Calculated properties

Ba2ZnO3 (space group C2/c), electrons by r2SCAN + spin-orbit coupling → 900 K Seebeck coefficient when doped to 1e+18 carriers per cubic centimeter -564 μV/K, 900 K Seebeck coefficient when doped to 1e+19 carriers per cubic centimeter -370 μV/K, 900 K Seebeck coefficient when doped to 1e+20 carriers per cubic centimeter -203 μV/K, 900 K Seebeck coefficient when doped to 1e+21 carriers per cubic centimeter -100 μV/K
KAsF6 (space group R-3), electrons by HSE06 + spin-orbit coupling → 300 K Seebeck coefficient when doped to 1e+18 carriers per cubic centimeter -468 μV/K, 300 K Seebeck coefficient when doped to 1e+19 carriers per cubic centimeter -274 μV/K, 300 K Seebeck coefficient when doped to 1e+20 carriers per cubic centimeter -106 μV/K, 300 K Seebeck coefficient when doped to 1e+21 carriers per cubic centimeter -26 μV/K